Simulation summary

molybdenum (110) surface, slab thickness = 8.9 Å by PW91 (remark: doubtful: it includes the strain energy of another functional's geometry) -> surface energy σ 2.89 J/m^2 [observed: Mo (bcc, Im-3m): mean surface energy = 2.2 J/m²]
ordered LiTa0.5Nb0.5O3 (11-20) surface (R-3), slab thickness = 7.7 Å by DFT-PBEsol -> surface energy σ 1.24 J/m^2